Simulation summary

With HSE06 + one-dimensional multiphonon theory, we obtain for the (Al_Si–Va_C) defect complex in 4H-SiC (C on h and Si on k, m = 0 μB at charge +1, m = 1 μB at charge 0, q = +1 in a metastable configuration) (remark: other routes probably dominate; such values missed their lab check badly, and real capture can be far faster) a direct multiphonon capture cross-section at 300 K (hole capture at charge 0) of 2.1e-23 cm², a direct multiphonon capture cross-section at 150 K (hole capture at charge 0) of 6.3e-24 cm², a direct multiphonon capture cross-section at 450 K (hole capture at charge 0) of 1.1e-22 cm², a direct multiphonon capture coefficient at 300 K (hole capture at charge 0) of 1.9e-16 cm³/s and an activation energy of the capture cross-section near 300 K (hole capture at charge 0) of 0.08 eV.